Calculations on Cr1 Fe1 Nb2 Ru2 (space group No. 12) with GGA-PBEsol yield a volume per atom of 14.1 Å³ per atom.